* 4H-SiC (P63mc), Fe on Si's site, 4H polytype, charge +2, spin 1, on the hexagonal site of Si, about C3v symmetry, nucleus: Fe with 4 C at 1.91 Å, part of the defect and with the most spin: r²SCAN on HSE06 geometries (remark: transition-metal guests' couplings missed their lab check; may be spin-contaminated; the orbital term is left out, and may be large) isotropic hyperfine constant a of iron-57 -2.91 MHz, anisotropic ⁵⁷Fe hyperfine coupling constant b (A∥ = a + 2b) 0.05 MHz
* wurtzite GaN (P63mc), interstitial Fe, charge +1, spin 3/2, about C3v symmetry, nucleus: Fe with 3 N at 2.11 Å and 6 Ga at 2.29 to 2.53 Å, part of the defect and with the most spin: HSE06 hybrid DFT (remark: transition-metal guests' couplings missed their lab check; the orbital term is left out, and may be large) isotropic hyperfine constant a of iron-57 -16.2 MHz, anisotropic ⁵⁷Fe hyperfine coupling constant b (A∥ = a + 2b) 1.64 MHz
* diamond cubic Si (Fd-3m), iron interstitial adjacent to a boron substitutional, charge 0, spin 3/2, about C3v symmetry, nucleus: Fe with 1 B at 2.26 Å and 9 Si at 2.40 to 2.81 Å, part of the defect and with the most spin: PBEsol on HSE06 geometries (remark: transition-metal guests' couplings missed their lab check; the orbital term is left out, and may be large) isotropic hyperfine constant a of iron-57 -11.6 MHz, anisotropic ⁵⁷Fe hyperfine coupling constant b (A∥ = a + 2b) 1.85 MHz
* zinc-blende SiGe, iron interstitial, an ordered alloy, charge +1, spin 3/2, about C3v symmetry, nucleus: Fe with 4 Si at 2.45 to 2.50 Å and 6 Ge at 2.77 to 2.85 Å, part of the defect and with the most spin: r²SCAN on HSE06 geometries (remark: transition-metal guests' couplings missed their lab check; the orbital term is left out, and may be large) isotropic hyperfine constant a of iron-57 -9.78 MHz, anisotropic ⁵⁷Fe hyperfine coupling constant b (A∥ = a + 2b) 1.82 MHz
* anatase TiO2 (I4_1/amd), substitutional iron impurity at the titanium site, charge +2, spin 2, about Cs symmetry, nucleus: Fe with 6 O at 1.78 to 1.90 Å, part of the defect and with the most spin: PBEsol on HSE06 geometries (remark: transition-metal guests' couplings missed their lab check; a lower, rearranged state exists; the orbital term is left out, and may be large) isotropic hyperfine constant a of iron-57 -10.8 MHz, anisotropic ⁵⁷Fe hyperfine coupling constant b (A∥ = a + 2b) 0.23 MHz
* beta-Si3N4 (P63/m), Fe on Si's site, charge -1, spin 5/2, about Cs symmetry, nucleus: Fe with 4 N at 1.89 to 1.90 Å, part of the defect and with the most spin: r²SCAN on HSE06 geometries (remark: transition-metal guests' couplings missed their lab check; the orbital term is left out, and may be large) isotropic hyperfine constant a of iron-57 -11.1 MHz, anisotropic ⁵⁷Fe hyperfine coupling constant b (A∥ = a + 2b) 0.27 MHz
* α-Al2O3, substitutional iron impurity at the aluminum site, charge -1, spin 2, about C1 symmetry, nucleus: Fe with 6 O at 1.95 to 2.16 Å, part of the defect and with the most spin: HSE06 hybrid DFT (remark: transition-metal guests' couplings missed their lab check; the orbital term is left out, and may be large) isotropic hyperfine constant a of iron-57 -20.4 MHz, anisotropic ⁵⁷Fe hyperfine coupling constant b (A∥ = a + 2b) 5.83 MHz
* low quartz (SiO2), substitutional iron impurity at the silicon site, charge +1, spin 3/2, about C2 symmetry, nucleus: Fe with 4 O at 1.69 Å, part of the defect and with the most spin: r²SCAN on HSE06 geometries (remark: transition-metal guests' couplings missed their lab check; the orbital term is left out, and may be large) isotropic hyperfine constant a of iron-57 -12.5 MHz, anisotropic ⁵⁷Fe hyperfine coupling constant b (A∥ = a + 2b) -3.57 MHz
* monoclinic HfO2 (P2_1/c), iron interstitial, charge 0, spin 1, about C1 symmetry, nucleus: Fe with 3 O at 1.96 to 2.04 Å and 4 Hf at 2.55 to 2.75 Å, part of the defect and with the most spin: r²SCAN on HSE06 geometries (remark: transition-metal guests' couplings missed their lab check; the orbital term is left out, and may be large) isotropic hyperfine constant a of iron-57 -26.0 MHz, anisotropic ⁵⁷Fe hyperfine coupling constant b (A∥ = a + 2b) -6.46 MHz
* wurtzite ZnO, substitutional iron impurity at the zinc site, charge +1, spin 5/2, about C3v symmetry, nucleus: Fe with 4 O at 1.89 to 1.90 Å, part of the defect and with the most spin: PBEsol on HSE06 geometries (remark: transition-metal guests' couplings missed their lab check; the orbital term is left out, and may be large) isotropic hyperfine constant a of iron-57 -14.3 MHz, anisotropic ⁵⁷Fe hyperfine coupling constant b (A∥ = a + 2b) 0.03 MHz